Computed values

We ran r²SCAN on Cu2Pd13 (P-1, no. 2) and found that its E_f is -0.02 eV per atom. We ran r²SCAN on Rh5ZrSc2Ge2 (P4/mbm, no. 127) and found that its E_f is -0.89 eV per atom. When HgH2SeBr2 (Cmc21, no. 36) is calculated with r2SCAN+rVV10, the E_f is -0.27 eV per atom. We ran r²SCAN on Hf5Ru4Pd (P4/mmm) and found that its E_f is -0.80 eV per atom. We ran r²SCAN on CoTa4C2 (Cmcm, no. 63) and found that its E_f is -0.55 eV per atom. We ran r²SCAN on GaIn3Ag (Cmce, no. 64) and found that its E_f is 0.04 eV per atom. We ran r²SCAN on BaAg2O3 (Pmmn) and found that its E_f is -1.09 eV per atom. When AlGa2Ti (I-4m2, no. 119) is calculated with r²SCAN, the E_f is -0.44 eV per atom. When GaRuV2 (F-43m, no. 216) is calculated with r²SCAN, the E_f is -0.41 eV per atom. We ran r²SCAN on SnAu5Si (P4/mmm, no. 123) and found that its E_f is 0.02 eV per atom. We ran r2SCAN+rVV10 on Ca3Tl2Br8 (C2/m, no. 12) and found that its E_f is -1.86 eV per atom. When Ba2MnH6P4O16 (P21/c, no. 14) is calculated with r2SCAN+U, the E_f is -2.30 eV per atom.